DFT results

When alpha-TiBr3 is calculated with PBE+D3(BJ), the D(E) averaged from about 0.2 eV below to about 0.2 eV above E_F is 0.716 states/eV per atom, the spin polarization ratio near the Fermi energy is 99.99 % and the largest on-site spin moment is 0.755 μ_B.
When the neutral cadmium self-interstitial (Cd(i)) in cubic CdS [F-43m, no. 216] (32-atom cell) is calculated with PBE, the maximum host-atom displacement is 0.195 angstrom.
We ran PBEsol on a (0001) surface slab of In4Li5 (about 9 Å thick ({111} on the underlying cubic axes), with Zn for the outermost Li) and found that its electron work function is 4.4 eV.
We ran PBE on tetragonal MoO2(100) surface (9.3 Å film) (remark: doubtful: the run may have ended in a false, metastable or unconverged electronic or spin state) and found that its E_surf is 1.3 J m-2.
When a (10-10) surface slab of GaZnAu (about 12 Å thick (on the ordered crystal's own axes), with Hg for the outermost Au) is calculated with PBEsol, the average nearest-neighbor distance is 2.660 angstrom, the vertical distance between the top and bottom atoms is 10.95 angstrom and the nearest-neighbour distance from a substitution site to the rest of the slab is 2.682 angstrom.
We ran WC on ScYN2(110) surface [P4/mmm, no. 123] (11.8 Å film) (remark: doubtful: it includes the strain energy of another functional's geometry) and found that its E_surf is 1.1 J m-2.
We ran PBE+D3 on ordered Al0.25In0.75N [P-43m, no. 215] and found that its cell volume per atom is 14 Å³ per atom.
When B19 IrMo(100) surface [Pmma, no. 51] (8.9 Å film) is calculated with PET-MAD-S 1.6 (machine-learned potential), the E_surf is 2.8 J m-2.
We ran r²SCAN on AlGaCu2O4(10-10) surface [P-3m1, no. 164] (12.6 Å film) and found that its ionisation energy is 5.0 eV.
We ran r2SCAN+D3(BJ) on gold on the beryllium site (Au(Be)) in BeBr2 [P3121, no. 152] (1 in 9) and found that its net spin magnetisation per cell is 1 μ_B and its largest on-site spin moment is 0.349 μ_B.
When Al2O3(11-20) surface [R-3, no. 148] (4.8 Å film) is calculated with HSE06@PBE, the ionisation energy is 8.3 eV.
We ran PBEsol on ZnCd2MgS4 [P3m1, no. 156] and found that its Debye temperature Θ_D from the average sound velocity is 259.2 K.
We ran PBE on a neutral iridium vacancy defect (v(Ir)) in IrSrO3 [Cmcm, no. 63] (30-atom cell) and found that its mean outward NN displacement Δr around the defect is 0.241 angstrom and its maximum host-atom displacement is 0.499 angstrom.
When InGaScAlO6 [R3] is calculated with PBEsol, the ρ is 5.516 g/cm3, the average nearest-neighbor distance is 1.952 angstrom, the lattice parameter a is 5.130 angstrom, the c is 13.97 angstrom, the mean bond length at the Al site for 6-fold coordination is 1.937 angstrom and the mean bond length at the Sc site for 6-fold coordination is 2.126 angstrom.
We ran r²SCAN on NiAs-type NiTe(11-20) surface [P63/mmc, no. 194] (6.0 Å film) and found that its electron work function is 4.8 eV.
When the (100) surface of Hf3Ge2 [P4/mbm] (14.2 Å film) is calculated with r²SCAN (remark: doubtful: it includes the strain energy of another functional's geometry), the E_surf is 2.3 J m-2.